{"formula": "KCu3SSe", "sg": "P3m1", "xc": "LDA", "CBM effective mass [m0]": 0.34}
{"formula": "CsBrCl2", "sg": "R-3m", "xc": "HSE06", "CBM effective mass [m0]": 0.93}
{"formula": "YLuSi2O7", "sg": "C2", "xc": "r²SCAN+D3(BJ)-ATM", "CBM effective mass [m0]": 0.52}
{"formula": "GaAl3SbAs3", "sg": "R3m", "xc": "TPSS", "CBM effective mass [m0]": 0.31}